Calculations on Ti8Al4CN3 (P-3m1) with r2SCAN meta-GGA (remark: metallic, and in good metals electrons carry most of the heat) yield a K/G of 1.27, a longitudinal wave speed c_L of 8.83 km s⁻¹, a transverse elastic wave velocity v_t of 5.47 km s⁻¹, a Debye sound velocity v_D of 6.03 km s⁻¹, a T_D of 759 K and a minimum phonon thermal conductivity of 2.0 W/m·K. Calculations on AgGeTeSe (P4mm, no. 99) with r²SCAN+rVV10 yield an abs. cross section per particle volume (small sphere in water, 400–700 nm) of 14 μm²/μm³ and an abs. cross section per particle volume (small sphere in water, 700–1350 nm) of 9.3 μm²/μm³. With r2SCAN meta-GGA, we obtain for Ta2Nb2In (C2/m, no. 12) a C11 of 277 GPa, a C12 of 117 GPa, a C13 of 103 GPa, a C22 of 253 GPa, a C23 of 131 GPa and a C33 of 242 GPa. Calculations on K2AgYbCl6 (R-3m) with r²SCAN+rVV10 yield a centre of gravity of the occupied Yb 4f states with respect to the top of the valence band of -1.63 eV, an electron occupation of the 3p subshell per chlorine atom of 5.6 and a centre of gravity of the occupied Cl 3p states with respect to the top of the valence band of -2.44 eV. With r2SCAN meta-GGA, we obtain for CoRh2Pt5 (Fmmm) a plasma energy ħω_p of 5.27 eV, a v_F,rms of 3.83 ×10⁵ m/s, a λ × ρ_0 of 7.86 ×10⁻¹⁶ Ω m², a minimum unscreened plasma frequency of 5.04 eV, a ħω_p (max) of 5.41 eV and a best-axis ρλ of 7.71 ×10⁻¹⁶ Ω m². Calculations on LiPbYCl6 (P-31c, no. 163) with r²SCAN shifted to the HSE06 gap + SOC yield a direct absorption onset at α = 1 μm⁻¹ of 4.26 eV, a theoretical optical absorption onset relative to E_g of 0.08 eV, a direct absorption onset at α = 10 μm⁻¹ of 4.49 eV, a direct contribution to the absorption coefficient at 589 nm of 0.00 per μm and a theoretical maximum power conversion efficiency of a 0.5 μm thick solar cell from direct absorption of 0.0 %. With r2SCAN meta-GGA, we obtain for La3BS6 (Cmc21, no. 36) a C44 of 20.4 GPa, a C55 of 18.6 GPa and a C66 of 22.6 GPa. With r²SCAN+U, we obtain for BaGd2NiO5 (Immm, no. 71) a valence-band separation E_v1 − E_v2 within the VBM spin channel of 0.30 eV. With r²SCAN+rVV10, we obtain for NaPbBi (Cmc21, no. 36) a L* value of 80, a CIELAB a* of -1, a b* of -5 and a C*_ab of 5. With r2SCAN meta-GGA, we obtain for CrRh (Cmmm, no. 65) a volume per atom of 14 A^3/atom. Calculations on LaTaN2S (P4mm, no. 99) with r2SCAN meta-GGA yield a Ta–N nearest-neighbor distance of 2.05 Å, a Ta–S nearest-neighbor distance of 2.36 Å and a La–N nearest-neighbor distance of 2.44 Å. With r²SCAN+U, we obtain for Mg2TiO2(BO3) (Pbam, no. 55) an electron occupation of the 3d subshell per titanium atom of 2.1, a centre of gravity of the occupied Ti 3d states with respect to the top of the valence band of -3.17 eV, an electron occupation of the 2p subshell per boron atom of 1.0, a centre of gravity of the occupied B 2p states with respect to the top of the valence band of -7.19 eV, an electron occupation of the 2p subshell per oxygen atom of 5.2 and a centre of gravity of the occupied O 2p states with respect to the top of the valence band of -5.11 eV. With r²SCAN+U, we obtain for CuCo2(AsO4)2 (P-1) an effective hole mass along a direction 9° from the a axis of 2.2 mₑ and an effective mass of holes at 21° to the ac-plane normal of 4.6 mₑ. Calculations on BaSrTe4 (P4/nbm, no. 125) with HSE06 hybrid DFT yield a theoretical VBM–CBM gap of 1.0 eV. With r²SCAN+U, we obtain for Ca2FeNbO6 (P21/c, no. 14) a convex hull distance ΔE_hull of 0.0 meV per atom and a density of 4.61 g/cm3. Calculations on Nb6VCr (I4/mmm, no. 139) with r2SCAN meta-GGA yield an interband ε_2 at 3 eV of 18 and an interband ε_2 at 5 eV of 16. Calculations on KNaHfCl6 (P-31c, no. 163) with r²SCAN+rVV10 yield a modulus of the sodium nuclear quadrupole coupling e²Qq/h of 0.565 MHz, a maximum sodium nuclear quadrupole resonance (NQR) frequency of 0.283 MHz, an electric field gradient (EFG) V_zz at hafnium nuclei of -0.81 ×10²¹ V/m², a (V_xx − V_yy)/V_zz at the Hf site of 0.00, a modulus of the hafnium nuclear quadrupole coupling e²Qq/h of 65.9 MHz and a maximum hafnium nuclear quadrupole resonance (NQR) frequency of 14.1 MHz. With HSE06 hybrid DFT, we obtain for Ruddlesden–Popper Li2SrNb2O7 (I4/mmm, no. 139) a theoretical VBM–CBM gap of 3.0 eV. Calculations on La3Cu (Cmcm, no. 63) with r2SCAN meta-GGA yield a volume per atom of 31 A^3/atom. With r2SCAN meta-GGA, we obtain for CaMg2Pt2 (I4/mmm, no. 139) a C11 of 104 GPa, a C12 of 55.3 GPa, a C13 of 69.0 GPa, a C33 of 153 GPa, a C44 of 22.8 GPa and a C66 of 37.9 GPa. Calculations on Th4Cm3O14 (C2/m, no. 12) with r2SCAN meta-GGA yield a volume per atom of 14 A^3/atom. Calculations on CaPd2Pt3 (P6/mmm, no. 191) with r2SCAN meta-GGA yield a modulus of rigidity (G) of 73.1 GPa, a Young's modulus E of 191 GPa, a Poisson ratio of 0.31, a density of 12.9 g/cm3, a bulk modulus B of 165 GPa and a Ranganathan–Ostoja-Starzewski anisotropy index of 0.14. Calculations on MgIn4GeSe8 (R3m, no. 160) with HSE06 hybrid DFT yield a theoretical VBM–CBM gap of 0.0 eV. With r2SCAN meta-GGA, we obtain for sodium thallide (Fd-3m, no. 227) a modulus of rigidity (G) of 8.3 GPa, a Young's modulus E of 22.4 GPa, a Poisson ratio of 0.34, a density of 7.19 g/cm3, a bulk modulus B of 23.8 GPa and a Ranganathan–Ostoja-Starzewski anisotropy index of 7.9.